Crystal  System  Functional  Remark  ΔE‡ relative to the adsorbed reactants [eV]  Overall activation barrier including desorption (largest uphill energy difference from any state to a later one) [eV]
α-quartz SiO2(10-10) with 7.6 × 10¹⁴ vicinal silanols cm⁻²  etch step (*O)3Si(OH) + HF(g) + NH3(g) → (*O)3SiF + H2O(g) + NH3(g) (HF replacing OH, with NH3 as the proton's relay), cell area 1.31 nm²  HSE06-D3(BJ)//r²SCAN+rVV10 with a ωB97M-V cluster correction  r2SCAN+rVV10 missed its lab check on barriers; a higher saddle may lie on the way; a proton is already shared or passed in the adsorbed state; the saddle covers only a later part of the step  1.22  1.67